[r2SCAN] HfNb₃V₈ intermetallic (P3m1, #156): incompressibility = 184 GPa
[r2SCAN shifted to the HSE06 gap] RbZn2(SeO3)2(OH) (P-1): refractive index at 589 nm in a direction 26° from the b axis = 1.68, refractive index at 589 nm at 35° to the c axis = 1.78, refractive index at 589 nm in a direction 27° from the a axis = 1.79